Simulation summary

- Cl6 Cs5 Rb1 (10-10) (P-3m1, no. 164), film thickness 4.2 Å: PBEsol avg. NN distance r_NN 3.138 Å, slab thickness between the outermost nuclei 7.378 Å, minimum distance between any two atoms 3.076 Å
- Ir1 O4 Ti1 (100) (I-4m2, no. 119), film thickness 3.9 Å: PBE avg. NN distance r_NN 1.875 Å, slab thickness between the outermost nuclei 2.365 Å, minimum distance between any two atoms 1.754 Å
- Mo1 Ta1 W1 (100) (Fmm2, no. 42), film thickness 4.7 Å: LDA avg. NN distance r_NN 2.518 Å, slab thickness between the outermost nuclei 2.981 Å, minimum distance between any two atoms 2.471 Å
- Au1 Cu1 (11-20) (P-6m2, no. 187), film thickness 4.3 Å: PBE avg. NN distance r_NN 2.572 Å, slab thickness between the outermost nuclei 2.912 Å, minimum distance between any two atoms 2.418 Å
- Mo1 Si4 W1 (100) (C2/m, no. 12), film thickness 4.1 Å: PBE avg. NN distance r_NN 2.523 Å, slab thickness between the outermost nuclei 2.323 Å, minimum distance between any two atoms 2.493 Å
- Mo1 Te4 V1 (Pmma, no. 51), freestanding sheet, 2L: rev-vdW-DF2 avg. NN distance r_NN 2.688 Å, vertical height h between the lowest and highest atoms 10.54 Å, average layer-to-layer distance 6.867 Å
- beta-MoGe₂ (110) (I4/mmm, no. 139), film thickness 9.4 Å: PBE avg. NN distance r_NN 2.614 Å, slab thickness between the outermost nuclei 7.202 Å, minimum distance between any two atoms 2.579 Å
- ZrTiS6 (Pm), sheet, 2 layers: PBE+D3(BJ) avg. NN distance r_NN 2.300 Å, vertical height h between the lowest and highest atoms 14.55 Å, average layer-to-layer distance 8.749 Å